First-principles data

Compound, System, Functional, Remark, Forward reaction barrier [eV], Reverse energy barrier [eV], ΔE_rxn [eV]
threefold-coordinated Si atom (O_3≡Si•) near the interface of SiO2 on Si(111) (model 2), "1.2 Å into the amorphous SiO2 from interface 1, total charge 0, reaction: Si• + H2 → Si-H + H", r2SCAN+rVV10, one path at one site in one model; the same calculation in HSE06 missed its lab check, 0.42, 0.09, 0.32
Si0.5Ge0.5(001)/SiO2 interface with Si0.5Ge0.5 pseudomorphically strained to Si, "Si dangling bond (backed by two Si and one Ge, a centre of the Pb family) near the interface, 0.9 Å into the Si0.5Ge0.5 from interface 1, total charge 0, reaction: Si-Cl + H2O → Si-OH + HCl", r2SCAN+rVV10, one path at one site in one model; not checked against measurements, 0.67, 0.19, 0.48